[optB88-vdW//rev-vdW-DF2] adsorbed MoOCl4 on the Si-terminated (110) surface of Mo3Si at a preadsorbed Si coverage of 8.9 atoms nm⁻², 1.35 nm² cell (remark: the same calculation in rev-vdW-DF2 missed its lab check on clean surfaces; an adsorbed state may be short-lived; it may split as it lands; it binds differently on the clean surface): ΔE_ads relative to the clean surface (positive = weaker adsorption) = 1.26 eV
[r2SCAN ΔSCF on r2SCAN+rVV10 geometries] clean (110) surface of In0.5Ga0.5As, O atom (bonded to Ru, and to As and In of the surface) of intact adsorbed RuO4, coverage 0.69 per nm² (remark: not checked against measurements; the alloy is an ordered stand-in; a bond of the surface opens; less sure, as electrons probably drifted into a level that the hole pulls down): O 1s core-level shift (CLS) from the line of O bound to Ru in gas-phase RuO4 = -3.34 eV, screening contribution to the O 1s binding energy shift with respect to O bound to Ru in gaseous RuO4 = -2.37 eV
[harmonic transition-state theory on r2SCAN+rVV10//rev-vdW-DF2] elementary step AlCl3* → AlCl2* + Cl* on Al3Sc(111) (Al/Sc termination, N(CH3)2 precoverage 4.3 nm⁻²), 1.16 nm² cell (remark: the same calculation in rev-vdW-DF2 missed its lab check on clean surfaces' barriers; the layer rearranges into a higher form than its reference, and a lower one may exist; the saddle has no imaginary mode on a rigid slab; the surface itself rearranges; may be too fast, as any rise to the separated fragments isn't counted): log10 of the rate constant of the forward reaction in s⁻¹ at 200 °C = 7.2, log10 of the rate constant of the forward reaction in s⁻¹ at 300 °C = 8.0, log10 of the rate constant of the forward reaction in s⁻¹ at 400 °C = 8.6
[r2SCAN+rVV10//rev-vdW-DF2] atomic I on the (100) facet of CoSi with mixed Co/Si termination in the presence of 1.9 Cp ligands per square nanometre, 1.56 nm² cell (remark: the same calculation in rev-vdW-DF2 missed its lab check on clean surfaces; the slab's lower magnetic state isn't used): adsorption energy ΔE_ads (exothermic negative) = -2.87 eV
[DFT (PBEsol)] GaN(10-10), with one NH2 on each top Ga and one H on each top N, band of the symmetric N-H stretch of weakly hydrogen-bonded NH2 bonded to Ga (4 modes per cell) at the reacting site before the step N-H* + HfCl4 → N-HfCl3* + HCl, 1.0 nm² cell (remark: not checked against measurements; rough, from few k-points): IR intensity per cell summed over both in-plane directions = 710 km/mol
[hybrid DFT (HSE06)] Pt adatom on freestanding monolayer 1T-SnSe2 (remark: such sites, shapes and spins missed their lab check): N_↑ − N_↓ (q = +2) = 0.0 Bohr magnetons, d_NN(Pt–Se), q = +2 = 2.43 Å, elevation of the platinum atom above the sheet's outer plane of atoms with charge +2 = 0.18 Å, Q_B(Pt) at q = +2 = -0.08 e, N_↑ − N_↓ (q = +1) = 1 Bohr magnetons, d_NN(Pt–Se), q = +1 = 2.40 Å
[DFT (PBEsol)] OH-terminated α-Al2O3(0001) with 15.3 bridging OH nm⁻², band of the scissor of CH2 bonded to two C (mixed with the antisymmetric deformation of CH3 bonded to C; one mode per cell) at the reacting site after the step O-H* + Si(nPr)Cl3 → O-Si(nPr)Cl2* + HCl, 1.4 nm² cell (remark: such values missed their lab check in r2SCAN+rVV10; the product may have lower forms): harmonic frequency = 1435 cm-1
[DFT (r2SCAN)] a-In-Zn-O (cation ratio In:Zn = 1:5), Zn atom (bonded to 4 O; 3.66 Å from the defect) (the higher in coupling of 2 such) at an O vacancy holding one H (charge -1; as H on metal; the missing O was bonded to 1 In and 3 Zn; nearest metals Zn at 1.9 Å, Zn at 2.0 Å, Zn at 2.1 Å, In at 2.6 Å and Zn at 3.1 Å) (remark: such values missed their lab check; a learned potential made the glass; metals trap two of the electrons, and in HSE06 such forms are almost never as stable as charge +1; the sign means little, as η is near 1): zinc-67 quadrupolar coupling C_Q = -11.7 MHz, EFG asymmetry parameter η = 0.91
[rev-vdW-DF2] reaction MoO2(acac)2* + O* → MoO2(CH3C(O)CHC(CH2)O)(acac)* + OH* on Mo(321), acac: acetylacetonate (remark: this method missed its lab check; the barrier may be far too high, as the path may not begin at the reactant's lowest pose): energy barrier measured from the isolated adsorbed reactants = 1.50 eV
[DFT (PBEsol)] interstitial F at the coincidence interface of B20 CoSi(001) with TiN(001), one solute atom per 0.77 nm², matched at 4:9 surface cells, rotated by 0°, TiN strained by -2.4% and -2.4% (remark: the same calculation in r2SCAN missed its lab check; an idealized interface, with no sites tried inside the TiN; the interface was relaxed in a higher electronic state): Rice-Wang change in work of separation per solute atom, solute on the TiN fracture surface (negative if embrittling) = -2.37 eV
[rev-vdW-DF2] N(CH3)2-covered Al/Cu-terminated η2-CuAl(001) surface (axes b < c < a), 1.23 nm² cell (remark: the surface itself rearranges; may be far too high, as forms that rebuild the surface were set aside): work function of the adsorbate-covered surface at 6.5 per nm² = 3.76 eV, mean net charge per adsorbate from Bader analysis, coverage 6.5 per nm² = -0.77 e
[HSE06-D3(BJ)] α-cristobalite SiO2(101) surface with 4.9 single silanol groups per nm², band of the O-H stretch of weakly hydrogen-bonded OH bonded to Si (the 2nd highest in wavenumber of 3 such; one mode per cell) at the reacting site after the step O-H* + HfI4 → O-HfI3* + HI, 1.6 nm² cell (remark: such values missed their lab check in r2SCAN+rVV10; the product may have lower forms): harmonic frequency = 3780 cm-1
[optB86b-vdW on r2SCAN geometries] hexagonal niobium(III) nitride (NbN) (P-6m2, #187), Cd diffusion by exchange with a vacancy, on N's site, paired with a vacancy of N (remark: the same calculation in r2SCAN missed its lab check; an upper bound; a structure wasn't relaxed in its final electronic state): activation energy of diffusion at a fixed vacancy concentration = 2.06 eV
[HSE06 on r2SCAN geometries] amorphous indium gallium zinc oxide with an atomic ratio of In:Ga:Zn = 1:4:1, In atom (bonded to 5 O; to 6 O without the defect; 2.72 Å from the defect) at an O vacancy holding one H (charge +1; as H on metal; the missing O was bonded to 1 In, 1 Ga and 1 Zn; nearest metals Ga at 2.1 Å, Zn at 2.1 Å, In at 2.7 Å, Ga at 2.7 Å and Zn at 3.1 Å) (remark: such values missed their lab check, which had only other elements; a learned potential made the glass): nuclear quadrupole interaction constant C_Q(¹¹⁵In) = 221 MHz
[RPBE on r2SCAN geometries] cubic IrAl (Pm-3m, #221), Re diffusion by exchange with a vacancy, on Al's site, paired with a vacancy of Al (remark: not checked against measurements): solute–vacancy binding energy (positive = attractive) = 0.14 eV
[PBEsol ΔSCF on r2SCAN geometries] hafnium zirconate (HfZrO4) (Pc, #7), nearest-neighbor La_Zr–N_O pair, polar orthorhombic phase, Hf and Zr in alternate (001) planes, charge +2, on the O site with 2 Hf at 2.04 to 2.13 Å and 1 Zr at 2.17 Å, atom: N with 2 O at 1.47 to 1.48 Å, 2 Hf at 2.12 to 2.28 Å and 1 La at 3.20 Å, part of the defect (remark: such values missed their lab check): N 1s XPS chemical shift vs. N on the O site (q = -1) = 5.95 eV
[hybrid DFT (HSE06)] free-standing 1T-PtS2 monolayer with Si at the S site (remark: the same atoms are lower as another defect; a hybrid suits the metal reservoir poorly; a lower bound, as the guest's own compounds aren't counted; not checked against measurements): neutral dopant formation energy in Pt-rich conditions with diamond-structure Si as the dopant reference = 0.67 eV, neutral dopant formation energy in S-rich conditions with diamond-structure Si as the dopant reference = 1.39 eV
[r2SCAN+rVV10] unsupported (100) nanosheet comprising 6 cationic layers of orthorhombic Pca21-ZrO2, polar axis c, 1×2 cell, bare, doped with 1 Al for Zr and 1 F for O per 51 Å² cell, dopants in the second cation layer (remark: this method missed its lab check; the doped film is only metastable with the dopants in the middle): segregation energy relative to the film center (negative = favorable) = -0.553 eV per Al
[LC-ωPBE-D3(BJ)/SMD//B3LYP-D4] the aqueous cleavage of the In-N bond of In(NH2)2(NH3)-NHIn(NH2)2(NH3) (a cluster model of InN) by HF, 3 further explicit waters, etchant at 1 mol/L, a path on which the metal first binds the new group (remark: this method missed its lab check; the metal has fewer neighbors than in many solids, so may react far more easily than its film; the metal may hold too few waters; ωB97M-V's barriers on metals are below measured ones; forms with a further bridge, which can be much lower, were left out): Δ‡G at 25 °C (greatest increase from the reactants or any preceding local minimum) = 52.4 kJ/mol, log₁₀(k_TST/s⁻¹) per bond (25 °C, [etchant] = 1 M) = 3.6
[optB88-vdW//rev-vdW-DF2] reaction Rh(hfac)(CO)2* → Rh(CF3C(O)CC(CF3)O)(CO)2* + H* on Rh(111) precovered with 0.6 hfac per nm², 1.57 nm² cell, hfac: hexafluoroacetylacetonate (remark: the same calculation in rev-vdW-DF2 missed its lab check on clean surfaces' barriers): activation barrier relative to the adsorbed reactant = 1.43 eV, E_a,app (from the gas-phase reactant) = -1.91 eV, ΔE_TS relative to the clean surface (gas-phase reference for both) = 0.02 eV
[r2SCAN+rVV10] GaEt3 adsorbed on bare Pd(111), coverage 0.95 per nm², intact (remark: at best metastable, as a reacted form is lower in r2SCAN+rVV10): net Bader charge of the adsorbate = -0.03 e, adsorption-induced work function change = -0.52 eV
[r2SCAN + T-matrix and Boltzmann transport] C (Fd-3m), W on C's site, charge +2, W relaxed off the site, no free-carrier scattering (remark: this method missed its lab check on dopants that give free carriers): defect concentration giving Δκ_L/κ_L,0 = −10% at 300 K = 7e+17 cm⁻³, defect concentration giving Δκ_L/κ_L,0 = −50% at 300 K = 1e+19 cm⁻³
[HISS] 4H-carborundum (P63mc, #186), nearest-neighbor N_C–O_C pair, on the hexagonal site of C and the quasi-cubic site of C, net spin 1 μB at charge 0 and 0 μB at charge -1, in a metastable form at charge 0 (remark: one charge is never the lowest (negative U); it has rearranged away from the named sites; from an extrapolated curve; such values missed their lab check): E_rel (q = -1, from the q = 0 geometry) = 1.18 eV
[DFT (r2SCAN)] O vacancy with added 2 H near the interface of HfO2/SiO2 on Si(001) (model 2), 0.0 Å into the Si from interface 1, the upper (001) face of Si against SiO2 (remark: one site in one model; not checked against measurements): binding energy (positive if bound) relative to 2 separate atoms of interstitial H 6.5 Å into the Si (Fermi level at the VBM of Si) = 2.36 eV, binding energy (positive if bound) relative to 2 separate atoms of interstitial H 6.5 Å into the Si (Fermi level at mid-gap of Si) = 3.12 eV, binding energy (positive if bound) relative to 2 separate atoms of interstitial H 6.5 Å into the Si (Fermi level at the CBM of Si) = 2.99 eV
[ωB97X-D3(BJ)] the gas-phase protolysis ReCl5 + CH3OH → Re(CH3O)Cl4 + HCl: entropy change from separated reactants to the triplet-path TS at 298 K and 1 bar = -160.6 J/(mol K), ZPE(TS) − ZPE(separated reactants) for the triplet channel = -8.4 kJ/mol
[r2SCAN-D4//ωB97X-D3(BJ)] the reactant complex of the gas-phase abstraction HfF4 + GeH3 → HfF3 + GeH3F, doublet (remark: not checked against measurements; strong spin-orbit coupling is left out): enthalpy relative to the separated reactants at 298 K = -16.2 kJ/mol
[transition-state theory on PBEsol with r2SCAN+rVV10's prefactor] isolated Cr atom adsorbed at the B-type ledge of Au(111) (triangular microfacet geometry) (remark: the same calculation in r2SCAN+rVV10 missed its lab check on barriers; the prefactor is assumed, and may be tenfold off; only a scale, as the barrier is under 3 kT): interlayer mass-transport rate per path, exchange mechanism, downward, at 400 °C = 1.8e+11 s⁻¹
[DFT (PBEsol)] wurtzite ZnS with 41.7% Ca on the cation sublattice, stress-free, one quasi-random Zn28Ca20S48 cell, single domain (remark: not checked against measurements): stiffness coefficient C11 = 55 GPa, stiffness coefficient C12 = 37 GPa, stiffness coefficient C13 = 38 GPa, stiffness coefficient C33 = 60 GPa, stiffness coefficient C44 = 17 GPa
[LAK on r2SCAN geometries] β-Ga2O3:Ta (C2/m) with [Ta] = 3.2×10²¹ cm⁻³ (8.33% of the Ga sites), periodic array of neutral dopants, site beside 6 O, at the undoped r2SCAN lattice, site symmetry m, no spin-orbit coupling (remark: not checked against measurements; dopant states pin the Fermi level, so the carrier count is an estimate): Fermi energy referenced to the CBM (RBA, dopant-free host, same electron density) = 1.491 eV, DOS(E_F) of the pristine host under equivalent rigid-band electron doping = 2.7e+21 per eV per cm³
[RPBE//rev-vdW-DF2] elementary step SiCl2OH* + * → SiClOH* + Cl* on Mo5Si3(110) with Si termination: activation barrier relative to the adsorbed reactant = 0.36 eV
[CCSD(T)//ωB97X-D3(BJ)] gas-phase DEA reaction TaCl4Br + e⁻ → TaCl3Br⁻ + Cl (remark: not checked against measurements; a ground state's spin is unsure): minimum energy thermochemically required for the reaction at 0 K = 1.67 eV
[LDA on r2SCAN+rVV10 geometries] unsupported 6-cation-layer HfO2 (001) slab cleaved from the monoclinic P21/c phase, 2×1 cell, bare, doped with 2 Sc for Hf and 1 O vacancy per 53 Å² cell, dopants in the middle layers (remark: not checked against measurements): Sc incorporation energy from bixbyite Sc2O3 with monoclinic HfO2 formed = 0.771 eV per Sc, absolute change in vacuum-level offset upon doping = 0.45 eV